First-principles data

According to r²SCAN+rVV10, LiPbCl3 (Cmcm) has an enthalpy of formation of -1.7 eV per atom.
According to r²SCAN, HfSi2O6 (C2/c) has an enthalpy of formation of -3.3 eV per atom.
At the HSE06 level, Bi2NiO6 (P4_2/mnm) shows an enthalpy of formation of -0.9 eV per atom.
According to HSE06, Bi24V2O41 (P222) has an enthalpy of formation of -1.3 eV per atom.